crystal; space group; method; incompressibility [GPa]
Gd2O5Zr; No. 62; r2SCAN meta-GGA; 125
Ba8HRh2; No. 12; r2SCAN+rVV10; 11
Ti3CO3; P21/m; r2SCAN meta-GGA; 167
Sr3Bi2O; Pbam; r2SCAN meta-GGA; 35
C4Ga4Hf; No. 164; r2SCAN meta-GGA; 165
Ni7V3; No. 12; r2SCAN meta-GGA; 226
alpha-AlCe3; -; r2SCAN meta-GGA; 37
Al2Cu3Pt3; No. 47; DFT (PBEsol); 202
AuHg; No. 194; r2SCAN meta-GGA; 77
Ca3Hg; No. 62; r2SCAN meta-GGA; 25
LiZr2S4; Fd-3m; r2SCAN+rVV10; 63
Co5CrTi6; No. 65; r2SCAN meta-GGA; 161
Cu2GeNiO5; No. 12; r2SCAN+U; 125
B6Fe20Mn3; No. 225; r2SCAN meta-GGA; 165
Pd5Si; No. 12; r2SCAN meta-GGA; 176
NSc2; No. 227; r2SCAN+rVV10; 115
GdRuO4; C2/c; r2SCAN meta-GGA; 164
MoN6Ti5; No. 12; r2SCAN meta-GGA; 307
InNa3O3; No. 14; r2SCAN meta-GGA; 53
FeO7Sr3Ti; No. 107; r2SCAN+U; 146
O6Sn3W; No. 1; r2SCAN meta-GGA; 6
Y3Ru2Hg; P-3m1; r2SCAN+rVV10; 106
Hf4NiP; No. 97; r2SCAN meta-GGA; 148
IrSr3; No. 63; r2SCAN meta-GGA; 22
alpha-CuO6V2; -; r2SCAN+U+rVV10; 97
half-Heusler CoGeNb; -; r2SCAN meta-GGA; 195
Ga4O9V2; No. 12; r2SCAN+U; 180
S4Sc6Zn; No. 12; r2SCAN meta-GGA; 84
CaLu2O4; No. 62; r2SCAN meta-GGA; 127
GeN4SiZn2; No. 4; r2SCAN meta-GGA; 200
GdGe2Ir; No. 71; r2SCAN meta-GGA; 131
Cr2Se3; No. 163; r2SCAN meta-GGA; 62